Calculated properties

a (110)-oriented tetragonal RuRh₂Co surface [P4/mmm, #123] (5.6-Å-thick slab) was studied in LDA (remark: doubtful: it includes the strain energy of another functional's geometry), where its surface formation energy equals 3.18 J m⁻².
a (010)-oriented monoclinic Mg₃SeTe₂ surface [Cc, #9] (20.0-Å-thick slab) was studied in mTASK, where its computed VBM–CBM gap equals 4.55 eV.
Within r2SCAN, IrCu2In3 [C2/m] is found to have an average DOS within approximately ±0.4 eV of the Fermi level of 0.301 states/eV per atom.
Within HSE06, tetragonal LaAu₆Si₂ [P4/mmm, #123] is found to have an average DOS within approximately ±0.4 eV of the Fermi level of 0.290 states/eV per atom.
A substitutional Nb impurity at the vanadium site in orthorhombic VGa₂O₄ [Imma, #74] (on 1 of 4 sublattice sites) was studied in HISS, where its M_tot per cell equals 0.111 μ_B and its largest local spin magnetic moment μ_spin equals 2.378 μ_B.
MoPdSe4 [P21/c] was studied in SevenNet-l3i5 (machine-learned potential), where its bulk modulus K equals 99 GPa.
Within PBEsol, a neutral In vacancy (site 6 of 6) in In2NAs [P1] (24-atom cell) (remark: doubtful: the moment doesn't fit the electron count, so bands are partly filled on this k-mesh) is found to have a computed E_LUMO − E_HOMO of 0.000 eV.
A substitutional Hg impurity at the Zn site in orthorhombic La₄Pt₃Zn [Pmm2, #25] (on 1 of 4 sublattice sites) was studied in HSE06, where its substitution energy equals -0.35 eV.
A substitutional Cu impurity at the Ag site (site 1 of 2) in tetragonal PtAg₃ [I4/mmm, #139] (on 1 of 24 sublattice sites) was studied in r2SCAN+D3(BJ)-ATM, where its substitution energy equals 0.26 eV.
monoclinic Mg₄La₄N₄S₃O [Cm, #8] was studied in vdW-DF2, where its computed VBM–CBM gap equals 0.33 eV.
Within PBEsol, a (100)-oriented tetragonal Ta₂NbSi₂ surface [P4/mbm, #127] (13.4-Å-thick slab) is found to have a workfunction of 4.50 eV.
Within PBEsol, a substitutional Cd impurity at the vanadium site (7-fold site) in tetragonal V₅Se₄ [I4/m, #87] (on 1 of 15 sublattice sites) is found to have a substitution energy of 2.70 eV.